{"formula": "alpha-SnO", "sg": "P4/nmm", "case": "-3% uniaxial strain along [110]", "xc": "LDA", "lowest Γ-point phonon frequency excluding acoustic modes (imaginary reported as negative) [1/cm]": 122.0}
{"formula": "ZrSi2-type HfSi₂", "case": "+1.5% biaxial strain in the (010) plane", "xc": "PET-OMat-S (machine-learned potential)", "lowest Γ-point phonon frequency excluding acoustic modes (imaginary reported as negative) [1/cm]": 101.0}
{"formula": "trigonal scandium aluminum nitride ScAl₅N₆", "sg": "P3m1, trigonal", "case": "-3% biaxial strain in the (0001) plane", "xc": "r2SCAN", "lowest Γ-point phonon frequency excluding acoustic modes (imaginary reported as negative) [1/cm]": 60.43}
{"formula": "stannite Cu₂ZnSnSe₄", "case": "-1% biaxial strain in the (110) plane", "xc": "PET-OMAD-S (machine-learned potential)", "lowest Γ-point phonon frequency excluding acoustic modes (imaginary reported as negative) [1/cm]": 57.25}
{"formula": "monoclinic Ge₅C₃", "sg": "Cm, monoclinic", "case": "-1% biaxial strain in the (001) plane", "xc": "PBEsol", "lowest Γ-point phonon frequency excluding acoustic modes (imaginary reported as negative) [1/cm]": 77.41}
{"formula": "rhombohedral ordered In₀.₆Al₀.₄As", "sg": "R3m, rhombohedral", "case": "+4.5% uniaxial strain along [0001]", "xc": "PBEsol", "lowest Γ-point phonon frequency excluding acoustic modes (imaginary reported as negative) [1/cm]": 33.91}
{"formula": "triclinic ordered Cd₀.₅Zn₀.₅SiSb₀.₅P₁.₅", "sg": "P1, triclinic", "case": "at 4 GPa", "xc": "MACE-MPA-0 (machine-learned potential)", "lowest Γ-point phonon frequency excluding acoustic modes (imaginary reported as negative) [1/cm]": 55.53}
{"formula": "tetragonal Mo-Ti compound MoTi₈", "sg": "I4/mmm, tetragonal", "xc": "r2SCAN", "lowest Γ-point phonon frequency excluding acoustic modes (imaginary reported as negative) [1/cm]": -104.0}
{"formula": "trigonal Al₃N₂P", "sg": "P3m1, trigonal", "xc": "HSE06", "lowest Γ-point phonon frequency excluding acoustic modes (imaginary reported as negative) [1/cm]": 126.2}
{"formula": "tetragonal Y-Ru-Co compound Y₄RuCo", "sg": "I422, tetragonal", "xc": "r2SCAN", "lowest Γ-point phonon frequency excluding acoustic modes (imaginary reported as negative) [1/cm]": 63.64}
{"formula": "rhombohedral Ge₃Sn₄", "sg": "R3m, rhombohedral", "xc": "r2SCAN", "remark": "metallic, and in good metals electrons carry most of the heat; the lattice part leaves out scattering by electrons, so may be too high", "lowest Γ-point phonon frequency excluding acoustic modes (imaginary reported as negative) [1/cm]": 25.64, "direction-averaged lattice contribution to the thermal conductivity at 300 K [W/m·K]": 11.32, "lattice thermal conductivity κL along c at 300 K [W/m·K]": 7.955}
{"formula": "TaTe2", "sg": "R3m", "xc": "rVV10", "lowest Γ-point phonon frequency excluding acoustic modes (imaginary reported as negative) [1/cm]": 95.26}